Simulation summary

With WC, we obtain for rhombohedral CdZn4S3Te2 (space group R3m, rhombohedral) (pressure: 2 GPa) a calculated electronic band gap of 0.4 eV.
With GGA-PBEsol, we obtain for CsRb2NbSe3Te (space group Cm) (+3% uniaxial strain along [010], other dimensions held) a lowest Γ-point phonon frequency excluding acoustic modes (imaginary reported as negative) of 26.85 1/cm.